DFT results

| Formula | Space group | System | Functional | Remark | Result |
|---|---|---|---|---|---|
| Lu4Ag2LiCuS8 | Cm | biaxial ε∥ = -2.25%, (001) plane | DFT (PBEsol) | doubtful | energy relative to the unstrained cell 8.691 meV/atom |
| CrTiCN | Cm | - | LAK | - | density of states within about 0.4 eV of the Fermi level 0.095 states/eV per atom; largest spin moment on one atom 2.580 μB |
| Mg4As2S | P-6m2 | - | PET-OMat-S (machine-learned potential) | - | volume 26.7 Å³ per atom |
| GeSiC2 | P-4m2 | - | MACE-MPA-0 (machine-learned potential) | - | volume 11.4 Å³ per atom |